First-principles data

compound, case, theory, remark, "common logarithm of the rate constant in s⁻¹ at T = 25 °C, given a molecule neighboring the bond"
a-GeO2, "reaction Ge-O + CH3OH → Ge-OCH3 + H-O of one molecule with one Ge-O bond, for one 1.77 Å Ge–O bond chosen for its low-energy transition state, attacked Ge coordinated by 4 O, leaving O by 2 Ge, Ge–O–Ge angle 124°", transition-state theory on r²SCAN+rVV10, "not checked against measurements; a learned potential made the glass; other bonds change too; may be several orders of magnitude too high; includes the molecule's move from another atom, where it may react more easily; no tunnelling or back reaction", 1.2